ordered Sr0.75Ca0.25FeO3(110) surface in Amm2, no. 38, top layer 4 O, then Sr3CaFe4O4
functional: r²SCAN
perpendicular relaxation of the outermost oxygen atoms away from the slab's central plane: -0.22 Å

Y4Ge3(100) surface in I-43d, no. 220, top layer half a layer of Ge, then 2 Y
functional: r²SCAN
perpendicular relaxation of the outermost germanium atoms away from the slab's central plane: -0.58 Å

Sc2RhCuGa4 in Amm2, (100) surface, ending in half a plane of ScCu over Ga
functional: r²SCAN
perpendicular relaxation of the outermost scandium atoms away from the slab's central plane: -0.46 Å
perpendicular relaxation of the outermost copper atoms away from the slab's central plane: -0.56 Å

ordered Ba1.5Ca0.5Sn(110) surface in Ibam, no. 72, top layer half a layer of Ba, then Ba
functional: r²SCAN
perpendicular relaxation of the outermost barium atoms away from the slab's central plane: -0.08 Å

Sr3In2Ge(001) surface in Cmcm, no. 63, top layer In, then Sr
functional: r²SCAN
perpendicular relaxation of the outermost indium atoms away from the slab's central plane: -0.14 Å

SrAgBiSe3 in P21/m, (10-1) surface, ending in Sr over Se
functional: r2SCAN+rVV10
perpendicular relaxation of the outermost strontium atoms away from the slab's central plane: -0.53 Å

CuFeCr4S8(110) surface in F-43m, no. 216, top layer half a layer of Cr2S4, then CuFeCr2S4
functional: r²SCAN
perpendicular relaxation of the outermost sulfur atoms away from the slab's central plane: 0.01 Å
perpendicular relaxation of the outermost chromium atoms away from the slab's central plane: -0.28 Å

Sc2Nb(100) surface in C2/m, no. 12, top layer ScNb, then Sc
functional: r²SCAN
perpendicular relaxation of the outermost niobium atoms away from the slab's central plane: -0.19 Å
perpendicular relaxation of the outermost scandium atoms away from the slab's central plane: -0.08 Å

chalcopyrite GaAs0.5P0.5(001) surface, top layer half a layer of Ga, then AsP
functional: r²SCAN
perpendicular relaxation of the outermost gallium atoms away from the slab's central plane: -1.10 Å

Ti2V3C4 in C2/m, (001) surface, ending in Ti over C
functional: r²SCAN
perpendicular relaxation of the outermost titanium atoms away from the slab's central plane: -0.10 Å

C26H20N4O18Tb2 in P-1, (1-10) surface, ending in H (out of C2H2O) over H, O (out of CO), H (out of CH), H (out of HO), O (out of HO), C (out of CH), C (out of CO), O, C2HO (out of C2H2O) and C
functional: r2SCAN+rVV10
perpendicular relaxation of the outermost hydrogen atoms away from the slab's central plane: -0.53 Å

La3VO5(OH)3(001) surface in P2_1/m, no. 11, top layer 2 O, then OH3
functional: r2SCAN+U
perpendicular relaxation of the outermost oxygen atoms away from the slab's central plane: 0.28 Å

Heusler Co2MnSb(111) surface in Fm-3m, no. 225, top layer half a layer of Mn, then Co
functional: r²SCAN
perpendicular relaxation of the outermost manganese atoms away from the slab's central plane: -0.18 Å

Al2MoO6 in P42/mnm, (110) surface, ending in O (out of 3 O) over 2 O (out of 3 O) and Al4Mo2O6
functional: r²SCAN
perpendicular relaxation of the outermost oxygen atoms away from the slab's central plane: 0.11 Å

NiPdSi2 in P21/m, (10-1) surface, ending in Si over Si and NiPd
functional: r²SCAN
perpendicular relaxation of the outermost silicon atoms away from the slab's central plane: -0.05 Å

bcc barium(100) surface, top layer Ba, then Ba
functional: r²SCAN
perpendicular relaxation of the outermost barium atoms away from the slab's central plane: 0.01 Å